| compound | space group | case | theory | remark | result |
|---|---|---|---|---|---|
| Al6P4SbAs | Cm | (010) surface, 6.0 Å film | PBE | doubtful: it includes the strain energy of another functional's geometry | specific surface energy 0.94 J m⁻² |
| 1T-TiSSe | - | two-dimensional crystal, 5 layers | r²SCAN+SOC | - | DOS at the Fermi level 0.136 states/eV per atom |
| WMoO6 (tungsten molybdenum oxide) | P4mm | Cr incorporated on the Mo sublattice, 1 in 4 | PBEsol | - | substitution energy 2.39 eV |
| Na2CuTiS4 (sodium copper titanium sulfide) | P-6m2 | vanadium incorporated on the Ti sublattice, 1 in 4 | PBEsol | - | substitution energy 0.97 eV |